PBE run on MoTaTi2Si4 in Pmm2, -0.75% biaxial strain in the (001) plane finished: longest Ta–neighbour distance in the first coordination sphere = 3.009 angstrom
r2SCAN run on VTaTi2Si4 in Pmmm, +0.75% uniaxial strain along [010] finished: longest Ta–neighbour distance in the first coordination sphere = 2.920 angstrom, mean ε_trans = -0.157 %
PBE run on Nb4Ta4As3P5 in Pm, +0.8% uniaxial strain along [100] finished: longest Ta–neighbour distance in the first coordination sphere = 2.642 angstrom, mean ε_trans = -0.254 %
r2SCAN run on NbTaO4 in Pmmm finished: longest Ta–neighbour distance in the first coordination sphere = 2.078 angstrom
r2SCAN run on TaSiCSn in Pmm2, at 2.5 GPa finished: longest Ta–neighbour distance in the first coordination sphere = 3.076 angstrom, volumetric strain = -1.884 %
PBEsol run on alumotantite (TaAlO4), +0.5% biaxial strain in the (010) plane finished: longest Ta–neighbour distance in the first coordination sphere = 2.076 angstrom, lattice strain perpendicular to the (010) planes = -0.398 %
r2SCAN run on ZrNbTaHfO8 in Cmm2, +1% uniaxial strain along [100] finished: longest Ta–neighbour distance in the first coordination sphere = 2.019 angstrom, mean ε_trans = -0.158 %
PBE run on NbTaHf2C4 in C2/m, -1.5% biaxial strain in the (001) plane finished: longest Ta–neighbour distance in the first coordination sphere = 2.255 angstrom, lattice strain perpendicular to the (001) planes = 0.748 %
r2SCAN run on Nb2TaAsO10 in Pm, at 12 GPa finished: longest Ta–neighbour distance in the first coordination sphere = 2.170 angstrom, volumetric strain = -5.847 %
r²SCAN+D3(BJ) run on TaZrHf2Se8 in P2/m, -0.5% uniaxial strain along [010] finished: longest Ta–neighbour distance in the first coordination sphere = 2.620 angstrom
PBEsol run on Nb2Ta3C5 in C2/m, +1.2% biaxial strain in the (010) plane finished: longest Ta–neighbour distance in the first coordination sphere = 2.252 angstrom, lattice strain perpendicular to the (010) planes = -0.747 %
PBE+D3(BJ) run on Ta2PdS6 in C2/m, +3% uniaxial strain along [010] finished: longest Ta–neighbour distance in the first coordination sphere = 2.587 angstrom, mean ε_trans = -0.588 %
r2SCAN run on Al2TaTi in C2/m, +0.75% uniaxial strain along [010] finished: longest Ta–neighbour distance in the first coordination sphere = 2.878 angstrom
PBEsol run on NbTaNaKO6 in Pmmm, -1.6% biaxial strain in the (100) plane finished: longest Ta–neighbour distance in the first coordination sphere = 1.994 angstrom, lattice strain perpendicular to the (100) planes = 0.568 %
PBE run on TaNbTe5 in Pm, at 4 GPa finished: longest Ta–neighbour distance in the first coordination sphere = 2.833 angstrom, volumetric strain = -8.367 %
PBE run on La3TaO7 in Cmmm, +1% biaxial strain in the (001) plane finished: longest Ta–neighbour distance in the first coordination sphere = 2.031 angstrom, lattice strain perpendicular to the (001) planes = -0.585 %
PBEsol run on Ta2O5 in Pmmn finished: longest Ta–neighbour distance in the first coordination sphere = 2.195 angstrom
r2SCAN run on TaTiSiGe in Pmmm, -2% biaxial strain in the (001) plane finished: longest Ta–neighbour distance in the first coordination sphere = 2.955 angstrom, lattice strain perpendicular to the (001) planes = 1.955 %
PBEsol run on TaNbW2Mo2 in Amm2, +2% uniaxial strain along [010] finished: longest Ta–neighbour distance in the first coordination sphere = 2.796 angstrom, mean ε_trans = -0.624 %
PBEsol run on Co12Nb3Ta in Pmm2, -3.6% uniaxial strain along [010] finished: longest Ta–neighbour distance in the first coordination sphere = 2.581 angstrom, mean ε_trans = 1.025 %
PBE run on W6Ta in Fmmm finished: longest Ta–neighbour distance in the first coordination sphere = 2.817 angstrom
r2SCAN run on Nb3TaSi3Ge in Pm, -1.2% uniaxial strain along [001] finished: longest Ta–neighbour distance in the first coordination sphere = 2.771 angstrom, mean ε_trans = 0.469 %
PBEsol run on W2TaN3 in Amm2 finished: longest Ta–neighbour distance in the first coordination sphere = 2.209 angstrom
PBE run on NbTaSe3 in P21/m, +1.5% uniaxial strain along [010] finished: longest Ta–neighbour distance in the first coordination sphere = 2.739 angstrom, mean ε_trans = -0.367 %